Computed values

When Al3Ga3S6TeSe2 in Cm ((001) plane strained biaxially by +1%) is calculated with PBEsol, the theoretical minimum vertical band gap is 0.676 eV.